amorphous In-Ga-Zn-O (In:Ga:Zn = 1:4:1), Ga atom (bonded to 5 O at 1.87 to 1.99 Å), melt-quench model no. 6, without defects by r2SCAN with semicore states (remark: such values missed their lab check; a learned potential made the glass) => ⁷¹Ga quadrupolar coupling constant C_Q -8.1 MHz
a-Ga-Zn-O (cation ratio Ga:Zn = 5:1), Ga atom (bonded to 4 O at 1.82 to 1.96 Å), melt-quench model no. 6, without defects by r2SCAN with semicore states (remark: such values missed their lab check; a learned potential made the glass) => ⁷¹Ga quadrupolar coupling constant C_Q -35.8 MHz
amorphous In-Ga-Zn-O (In:Ga:Zn = 2:3:1), Ga atom (bonded to 5 O; 3.78 Å from the defect) at interstitial H (charge -1; as a hydroxyl; nearest metals Ga at 2.5 Å, In at 2.6 Å, In at 2.7 Å, In at 3.0 Å and In at 3.2 Å) by r²SCAN (remark: such values missed their lab check; a learned potential made the glass; it may ionize in a larger cell; metals trap two of the electrons, and in HSE06 such forms are almost never as stable as charge +1; the sign means little, as η is near 1) => ⁷¹Ga quadrupolar coupling constant C_Q -6.5 MHz, ηQ 0.92
amorphous In-Ga oxide (In:Ga = 2:1), Ga atom (bonded to 5 O; 3.60 Å from the defect) at an O vacancy (charge +2; the missing O was bonded to 2 In and 1 Ga; nearest metals Ga at 2.0 Å, In at 2.0 Å, In at 2.5 Å, In at 3.4 Å and In at 3.4 Å) by LAK on r2SCAN geometries (remark: such values missed their lab check; a learned potential made the glass) => ⁷¹Ga quadrupolar coupling constant C_Q 14.9 MHz
a-In-Ga-O (cation ratio In:Ga = 1:2), Ga atom (bonded to 5 O; to 4 O without the defect; 3.46 Å from the defect) at interstitial H (charge +1; as a hydroxyl; nearest metals Ga at 2.3 Å, Ga at 2.7 Å, In at 2.7 Å, Ga at 2.8 Å and Ga at 2.9 Å) by r²SCAN (remark: such values missed their lab check; a learned potential made the glass; includes a lasting rearrangement of the glass) => ⁷¹Ga quadrupolar coupling constant C_Q -11.7 MHz, ηQ 0.68
a-Ga-Zn-O (cation ratio Ga:Zn = 2:1), Ga atom (bonded to 4 O; 3.79 Å from the defect) at an O vacancy (charge +2; the missing O was bonded to 2 Ga and 1 Zn; nearest metals Ga at 2.0 Å, Ga at 2.4 Å, Zn at 2.9 Å, Ga at 3.0 Å and Zn at 3.7 Å) by r²SCAN (remark: such values missed their lab check; a learned potential made the glass; includes a lasting rearrangement of the glass) => ⁷¹Ga quadrupolar coupling constant C_Q -17.9 MHz, ηQ 0.24
amorphous Ga2O3, Ga atom (bonded to 4 O at 1.82 to 1.89 Å) (the highest in coupling of 4 such), defect-free, quenched sample 8 by LAK on r2SCAN geometries (remark: such values missed their lab check; a learned potential made the glass) => ⁷¹Ga quadrupolar coupling constant C_Q 18.6 MHz
amorphous In-Ga oxide (In:Ga = 1:5), Ga atom (neighbours O at 1.89, 1.93, 1.93 and 2.14 Å; H at 1.65 Å; nearest metal Ga at 2.89 Å; 1.65 Å from the defect) at an O vacancy holding one H (charge +1; as H on metal; the missing O was bonded to 1 In and 2 Ga; nearest metals Ga at 2.0 Å, In at 2.1 Å, Ga at 3.0 Å, Ga at 3.1 Å and Ga at 3.6 Å) by LAK on r2SCAN geometries (remark: such values missed their lab check; a learned potential made the glass; the sign means little, as η is near 1) => ⁷¹Ga quadrupolar coupling constant C_Q 19.0 MHz, ηQ 0.86
amorphous In-Ga-Zn-O (In:Ga:Zn = 2:1:3), Ga atom (bonded to 5 O; 3.69 Å from the defect) at interstitial H (charge +1; as a hydroxyl; nearest metals Zn at 2.4 Å, Zn at 2.5 Å, In at 2.5 Å, Ga at 2.7 Å and In at 2.7 Å) by HSE06 on r2SCAN geometries (remark: such values missed their lab check; a learned potential made the glass; includes a lasting rearrangement of the glass) => ⁷¹Ga quadrupolar coupling constant C_Q -13.1 MHz
amorphous In-Ga-Zn-O (In:Ga:Zn = 3:2:1), Ga atom (bonded to 5 O at 1.82 to 2.06 Å), melt-quench model no. 4, without defects by LAK on r2SCAN geometries (remark: such values missed their lab check; a learned potential made the glass) => ⁷¹Ga quadrupolar coupling constant C_Q -14.1 MHz
amorphous In-Ga-Zn oxide (In:Ga:Zn = 1:2:1), Ga atom (bonded to 4 O; 2.29 Å from the defect) at interstitial H (charge +1; as a hydroxyl; nearest metals Ga at 2.3 Å, In at 2.6 Å, Ga at 2.8 Å, Ga at 2.8 Å and Ga at 2.9 Å) by r²SCAN (remark: such values missed their lab check; a learned potential made the glass) => ⁷¹Ga quadrupolar coupling constant C_Q -20.2 MHz, ηQ 0.84
a-Ga-Zn-O (cation ratio Ga:Zn = 1:1), Ga atom (bonded to 5 O at 1.87 to 2.32 Å), melt-quench model no. 5, without defects by LAK on r2SCAN geometries (remark: such values missed their lab check; a learned potential made the glass) => ⁷¹Ga quadrupolar coupling constant C_Q 12.7 MHz
a-Ga-Zn-O (cation ratio Ga:Zn = 1:5), Ga atom (bonded to 4 O; 2.86 Å from the defect) at an O vacancy holding one H (charge -1; as H on metal; the missing O was bonded to 2 Ga and 1 Zn; nearest metals Ga at 1.6 Å, Zn at 2.0 Å, Ga at 2.9 Å, Zn at 3.0 Å and Zn at 3.3 Å) by LAK on r2SCAN geometries (remark: such values missed their lab check; a learned potential made the glass; metals trap two of the electrons, and in HSE06 such forms are almost never as stable as charge +1; the sign means little, as η is near 1) => ⁷¹Ga quadrupolar coupling constant C_Q -23.5 MHz
a-In-Ga-O (cation ratio In:Ga = 1:1), Ga atom (bonded to 4 O; to 5 O without the defect; 2.74 Å from the defect) at an O vacancy holding one H (charge -1; as H on metal; the missing O was bonded to 1 In and 3 Ga; nearest metals In at 1.5 Å, Ga at 1.7 Å, Ga at 2.1 Å, Ga at 2.7 Å and Ga at 3.0 Å) by r²SCAN (remark: such values missed their lab check; a learned potential made the glass; metals trap two of the electrons, and in HSE06 such forms are almost never as stable as charge +1; includes a lasting rearrangement of the glass; the sign means little, as η is near 1) => ⁷¹Ga quadrupolar coupling constant C_Q -16.5 MHz, ηQ 0.93